Calculations on TmCd3 in Cmcm with DFT-r2SCAN yield a Tm d-projected density of states at the Fermi level of 1.15 per eV per Tm atom.